First-principles data

Co2GeSi in R3, no. 146, neutral Ge-site vacancy (site 2 of 2), supercell size: 32 atoms by LDA (remark: doubtful: the moment doesn't fit the electron count, so bands are partly filled on this k-mesh) → net spin moment of the cell 3.836 μB, largest spin moment on one atom 0.411 μB
HgZn7Se8 in Pm, no. 6, Sb-on-Se substitution (site 3 of 8), 1-in-16 replacement by PBEsol (remark: doubtful) → net spin moment of the cell 0.333 μB, largest spin moment on one atom 0.067 μB
Cs2PtCl2Br2 in Pmm2, no. 25, neutral Cl-site vacancy, supercell size: 28 atoms by PBEsol → net spin moment of the cell 1 μB, largest spin moment on one atom 0.450 μB
hafnia in Pca2_1, no. 29, Y-on-Hf substitution, 12.5% Y doping by AM05 → net spin moment of the cell 0.973 μB, largest spin moment on one atom 0.153 μB